* Ti2MnFe3 (space group P63/mmc), (10-11) surface: DFT-r2SCAN surface energy 2.61 J/m2
* KGd(CO3)2 (space group #26), (110) slab: DFT-r2SCAN surface energy 0.49 J/m2
* Ag3V4O12 (space group #1), (001) slab: r2SCAN+U+rVV10 surface energy 0.52 J/m2
* cubic zirconium oxysulfide, (110) slab: DFT-r2SCAN surface energy 0.95 J/m2
* MgCdTeS (space group P3m1), (11-20) surface: r2SCAN+rVV10 surface energy 0.33 J/m2
* Ni2GaS3 (space group #9), (13-1) slab: DFT-r2SCAN surface energy 0.60 J/m2
* tripotassium vanadate (space group #121), (101) slab: DFT-r2SCAN (remark: perhaps lowered by a distortion) surface energy 0.26 J/m2
* A15 trivanadium silicide, (310) slab: DFT-r2SCAN surface energy 2.60 J/m2
* Cr7Se8 (space group #12), (001) slab: DFT-r2SCAN surface energy 0.62 J/m2
* MoCoP2 (space group P63/mmc), (10-12) surface, no spin: DFT-r2SCAN surface energy 2.00 J/m2
* cesium hydrosulfide (space group #87), (110) slab: r2SCAN+rVV10 surface energy 0.24 J/m2
* GaB15As8P8 (space group C2), (001) surface: DFT-r2SCAN surface energy 1.59 J/m2